Simulation summary

Formula & Theory & Static dielectric constant (k value) \\
\hline
SiGeO$_4$ in the Theta-1 (TON) structure with 0 CF$_2$ groups at bridging sites & PBE perturbation theory for the electronic part and Born charges, with r2SCAN-D4 force constants & 3.99 \\